{"formula": "LiCu2As2", "sg": "I4/mmm", "xc": "r2SCAN+rVV10", "V/N [Å³/atom]": 16.3}
{"formula": "orthorhombic FeReB", "sg": "Pnma, No. 62", "xc": "r2SCAN", "largest atomic magnetic moment [μ_B]": 2.35, "magnetization [T]": 0.00, "modulus of the electron spin polarization P(EF) [%]": 0.0, "magnetic energy difference ΔE = E_other − EFM (lowest-energy other order) [meV per magnetic atom]": -12}
{"formula": "rhombohedral TiLaO3", "sg": "R-3c, No. 167", "xc": "r2SCAN", "formation enthalpy [eV/atom]": -3.51}
{"formula": "rhombohedral Fe4ZnMgO8", "sg": "R3m, No. 160", "xc": "r2SCAN+U", "mass density [g/cm³]": 4.92, "energy relative to competing phases [meV/atom]": 4}
{"formula": "orthorhombic As", "sg": "Cmmm, No. 65", "xc": "PBE", "mass density [g/cm³]": 6.04, "energy relative to competing phases [meV/atom]": 171, "cohesive energy [eV/atom]": 2.80, "density of states at the Fermi level [per eV per atom]": 0.46, "experimental value": "As (R-3m): cohesive energy = 302.5 kJ/mol; As (phase not stated): density = 5.72 g/cm³ (293 K, one allotrope, not named)"}
{"formula": "tetragonal FePbO2F", "sg": "P4mm, No. 99", "xc": "r2SCAN+U", "formation enthalpy [eV/atom]": -1.85}
{"formula": "orthorhombic FeNaBr4", "sg": "P212121, No. 19", "xc": "r2SCAN+rVV10", "theoretical minimum vertical gap between the valence and conduction bands [eV]": 1.81}
{"formula": "rhombohedral Ni6As", "sg": "R-3, No. 148", "xc": "PBE", "K0 [GPa]": 185}
{"formula": "tetragonal Ni2HfSi3", "sg": "I4/mmm, No. 139", "xc": "r2SCAN", "total magnetic moment per atom [μB per atom]": 0.00}
{"formula": "rhombohedral MgBa2B6O12", "sg": "R-3, No. 148", "xc": "r2SCAN", "total magnetic moment per atom [μB per atom]": 0.00}
{"formula": "tetragonal SrO2", "sg": "I4/mmm, No. 139", "case": "start: r²SCAN", "xc": "GW (G0W0@r2SCAN)", "theoretical band gap [eV]": 5.92}
{"formula": "cubic AlTiCu2", "sg": "Fm-3m, No. 225", "xc": "r2SCAN", "mass density [g/cm³]": 6.27, "energy relative to competing phases [meV/atom]": -40, "cohesive energy [eV/atom]": 4.35, "density of states at the Fermi level [per eV per atom]": 0.40}